Computed values

* KAg4In6 (#187): r2SCAN heat of formation -0.12 eV atom⁻¹
* WTiO4 (#65), (001) biaxial strain, ε = +0.75%: revPBE volume per atom 11.3 Å³/atom
* In6TeO12 (#148): CHGNet 0.3.0 (machine-learned potential) volume per atom 12.8 Å³/atom
* In2O3 (#61): PBE lattice parameter a 5.589 Å, b 5.779 Å, unit-cell edge length c 16.17 Å, ρ 7.063 g/cm³, mean nearest-neighbour (NN) spacing 2.156 Å, smallest first-neighbour distance of oxygen 2.138 Å [lab value: In2O3 (Ia-3): density 7.2 g/cm³]